Task: estimate the HSE06+D3 result for PNBr₂ [#36].
Answer: m_h* (harmonic average over directions) 2.017 mₑ

Task: estimate the r2SCAN result for Ba₃SrCa₄Sn₂Si₂ [#1] (superlattice with 2/2 periodicity).
Answer: m_h* (harmonic average over directions) 0.595 mₑ

Q: What does r2SCAN give for tetragonal perovskite barium titanium oxide (remark: doubtful)?
A: The m_h* (harmonic average over directions) is 1.232 mₑ.

Task: estimate the HLE17 result for CaSn2S3 [P-3m1].
Answer: m_h* (harmonic average over directions) 0.288 mₑ

Task: estimate the PBEsol result for Mg₂ZnCdSSe₃ [#8] (superlattice with 1/1 periodicity).
Answer: m_h* (harmonic average over directions) 0.375 mₑ